Calculated properties

RPBE gives substitutional Mo on Al sites at the Al3Sc(111)/TaN(0001) interface (WC-type TaN, N-terminated) (area per solute 0.87 nm², supercell with 1:4 surface cells, rotation angle 0°, in-plane strains in TaN of -1.6% and -1.6%) (remark: the same calculation in r2SCAN missed its lab check; an idealized interface, with no sites tried inside the TaN; a lower, rearranged form isn't counted; the conductor would break within itself first; the fracture surfaces are metastable) a Δ(2γ_int) per solute atom in the Rice-Wang model, solute on the Al3Sc fracture surface (negative = embrittling) of 0.40 eV.

DFT-r2SCAN gives interstitial C at the Al-terminated θ-CuAl2(001)/Ta-terminated WC-type TaN(0001) coincidence interface (area per solute 1.08 nm², supercell with 3:15 surface cells, rotation angle 15°, in-plane strains in TaN of 0.1% and -3.7%) (remark: this method missed its lab check; an idealized interface, with no sites tried inside the TaN; the fracture surfaces are metastable; may depend strongly on the coverage; the host has moments that may be an artifact; the conductor would break within itself first) a Δ(2γ_int) per solute atom in the Rice-Wang model, solute on the TaN fracture surface (negative = embrittling) of -0.89 eV and a ΔW_sep (solute on the TaN fracture surface) of -0.13 J m-2.

DFT-r2SCAN gives Ag at the coincidence interface of Ir(111) with O-terminated α-quartz SiO2(0001) (one solute atom per 0.83 nm², matched at 13:4 surface cells, rotated by 13.9°, SiO2 strained by -0.4% and -0.4%) (remark: this method missed its lab check; an idealized interface, with no sites tried inside the SiO2; the partner has distorted; the fracture surfaces are metastable; the bare oxygen-rich face may have a lower form) a Rice-Wang change in work of separation per solute atom, solute on the Ir fracture surface (negative if embrittling) of 0.29 eV and a Δ(2γ_int), solute on the Ir fracture surface of 0.06 J m-2.

DFT-PBEsol predicts that Cl at the Σ17 (530)[001] STGB in bcc W (areal solute density 1/0.88 nm⁻²) (remark: only its sign in r2SCAN was checked against measurements) has a change in ideal work of separation per segregant atom, Rice-Wang thermodynamic model, segregant remaining at its as-fractured site (negative if embrittling) of -4.15 eV.

RPBE predicts that Rh at the Cu/TiN coincidence phase boundary with (111) planes facing each other and N-terminated TiN (area per solute 0.66 nm², supercell with 4:3 surface cells, rotation angle 30°, in-plane strains in TiN of -2.4% and -2.4%) (remark: the same calculation in r2SCAN missed its lab check; an idealized interface, with no sites tried inside the TiN) has a Δ(2γ_int) per solute atom in the Rice-Wang model, solute on the TiN fracture surface (negative = embrittling) of 1.00 eV.

RPBE gives the Cu_Ta substitutional defect at the (11-22) twin boundary in WC-type TaN (areal solute density 1/0.84 nm⁻²) (remark: not checked against measurements) a change in ideal work of separation per segregant atom, Rice-Wang thermodynamic model, segregant remaining at its as-fractured site (negative if embrittling) of 0.22 eV.

DFT-PBEsol gives interstitial B at the coincidence interface of Pnma NiSi(010) with Ta-terminated WC-type TaN(0001) (area per solute 1.42 nm², supercell with 5:19 surface cells, rotation angle 7.4°, in-plane strains in TaN of 3.5% and -3%) (remark: the same calculation in r2SCAN missed its lab check; an idealized interface, with no sites tried inside the TaN; the conductor would break within itself first) a Δ(2γ_int) per solute atom in the Rice-Wang model, solute on the NiSi fracture surface (negative = embrittling) of 0.03 eV.

DFT-PBEsol gives the Co_Si substitutional defect at the (011) twin boundary in MnP-type NiSi (areal solute density 1/0.66 nm⁻²) (remark: not checked against measurements) a Rice-Wang strengthening energy per solute atom (positive = strengthening, negative = embrittling), solute in its most stable site on either fracture surface of -0.02 eV.

RPBE+D4 gives W-for-Cu substitution at the Al-terminated θ-CuAl2(001) ∥ 2L graphene CSL interface (1 solute atom/1.08 nm², supercell matching 3:20 surface cells, rotation θ = 15°, ε(graphene) = 3.5%, -0.4%) (remark: the same calculation in r2SCAN missed its lab check; an idealized interface, with no sites tried inside the graphene; its dispersion energy is unsure; its electronic state is unsure) a Δ(2γ_int) per solute atom in the Rice-Wang model, solute on the CuAl2 fracture surface (negative = embrittling) of 0.07 eV.

DFT-r2SCAN predicts that Sb at the (10-12)[1-210] symmetric tilt grain boundary in hcp Ru (one solute atom per 0.69 nm²) (remark: only its sign was checked against measurements) has a change in ideal work of separation per segregant atom, Rice-Wang thermodynamic model, segregant remaining at its as-fractured site (negative if embrittling) of -1.11 eV and a change in work of separation per unit area (solute left in its as-cleaved position) of -0.26 J m-2.

DFT-r2SCAN gives Cu-for-W substitution at the CSL interface of tetragonal WSi2(110) and WC-type TaN(0001) (Ta-terminated) (area per solute 0.71 nm², supercell with 4:9 surface cells, rotation angle 0.2°, in-plane strains in TaN of 3.1% and 2.3%) (remark: this method missed its lab check; an idealized interface, with no sites tried inside the TaN; the host has moments that may be an artifact; the conductor would break within itself first) a Δ(2γ_int) per solute atom in the Rice-Wang model, solute on the WSi2 fracture surface (negative = embrittling) of -0.74 eV and a ΔW_sep (solute on the WSi2 fracture surface) of -0.17 J m-2.

RPBE gives substitutional Mn_Al at the coincidence boundary between NiAl (110) and N-terminated wz-AlN (000-1) (area per solute 0.93 nm², supercell with 8:11 surface cells, rotation angle 12.4°, in-plane strains in AlN of 3.7% and -2.7%) (remark: the same calculation in r2SCAN missed its lab check; an idealized interface, with no sites tried inside the AlN; the conductor would break within itself first; includes a transfer of charge that parted faces wouldn't have) a Δ(2γ_int) per solute atom in the Rice-Wang model, solute on the AlN fracture surface (negative = embrittling) of -0.70 eV.